Computed values

- the reaction MoHCp(CO)3* + O* → MoH(cyclo[CCHCHCHCH])(CO)3* + OH* on Mo(110): RPBE//rev-vdW-DF2 (remark: this method puts whole depositions too far uphill) surface reaction energy ΔE, each adsorbate in its own cell 1.31 eV